DFT results

Boltzmann equation in the hybrid HSE06 run on triclinic IrO9P3 (P-1) finished: relative coherence contribution to the lattice thermal conductivity at 300 K (HSE06) = 5.55 %, max-to-min anisotropy ratio of the phonon thermal conductivity at 300 K from HSE06 BTE calculations = 1.47, smallest eigenvalue of κ_lat (HSE06, phonon BTE, T = 300 K) = 4.59 W/mK, mean relative phonon linewidth at 300 K (HSE06) = 1.5 %, average κ_L at 300 K (HSE06, BTE) = 5.77 W/mK
Boltzmann equation in the hybrid HSE06 run on tetragonal AgCuGeHgTe4 (I-4) finished: relative coherence contribution to the lattice thermal conductivity at 300 K (HSE06) = 5.10 %, mean relative phonon linewidth at 300 K (HSE06) = 4.2 %
Boltzmann equation in the hybrid HSE06 run on orthorhombic Mg3N4W (Pmn2_1) finished: relative coherence contribution to the lattice thermal conductivity at 300 K (HSE06) = 0.67 %, max-to-min anisotropy ratio of the phonon thermal conductivity at 300 K from HSE06 BTE calculations = 1.29, smallest eigenvalue of κ_lat (HSE06, phonon BTE, T = 300 K) = 30.37 W/mK, mean relative phonon linewidth at 300 K (HSE06) = 0.7 %, average κ_L at 300 K (HSE06, BTE) = 35.53 W/mK
Boltzmann equation in the hybrid HSE06 run on Ga3AlO6 (R-3) finished: relative coherence contribution to the lattice thermal conductivity at 300 K (HSE06) = 5.93 %, max-to-min anisotropy ratio of the phonon thermal conductivity at 300 K from HSE06 BTE calculations = 1.28, smallest eigenvalue of κ_lat (HSE06, phonon BTE, T = 300 K) = 11.06 W/mK, mean relative phonon linewidth at 300 K (HSE06) = 1.7 %, average κ_L at 300 K (HSE06, BTE) = 12.09 W/mK
Boltzmann equation in the hybrid HSE06 run on hexagonal BCa3O3P (P6_3/mmc) finished: relative coherence contribution to the lattice thermal conductivity at 300 K (HSE06) = 11.44 %, max-to-min anisotropy ratio of the phonon thermal conductivity at 300 K from HSE06 BTE calculations = 1.16, smallest eigenvalue of κ_lat (HSE06, phonon BTE, T = 300 K) = 2.89 W/mK, mean relative phonon linewidth at 300 K (HSE06) = 2.7 %, average κ_L at 300 K (HSE06, BTE) = 3.05 W/mK
Boltzmann equation in the hybrid HSE06 run on SnV3O8 (P1) finished: relative coherence contribution to the lattice thermal conductivity at 300 K (HSE06) = 4.08 %, mean relative phonon linewidth at 300 K (HSE06) = 1.4 %
Boltzmann equation in the hybrid HSE06 run on monoclinic Mg2N8Si5 (Cc) finished: relative coherence contribution to the lattice thermal conductivity at 300 K (HSE06) = 7.10 %, max-to-min anisotropy ratio of the phonon thermal conductivity at 300 K from HSE06 BTE calculations = 1.70, smallest eigenvalue of κ_lat (HSE06, phonon BTE, T = 300 K) = 7.96 W/mK, mean relative phonon linewidth at 300 K (HSE06) = 1.2 %, average κ_L at 300 K (HSE06, BTE) = 10.61 W/mK
Boltzmann equation in the hybrid HSE06 run on tetragonal AgAsIn2S2 (I-4m2) finished: relative coherence contribution to the lattice thermal conductivity at 300 K (HSE06) = 2.96 %, max-to-min anisotropy ratio of the phonon thermal conductivity at 300 K from HSE06 BTE calculations = 2.05, smallest eigenvalue of κ_lat (HSE06, phonon BTE, T = 300 K) = 1.58 W/mK, mean relative phonon linewidth at 300 K (HSE06) = 2.4 %, average κ_L at 300 K (HSE06, BTE) = 2.68 W/mK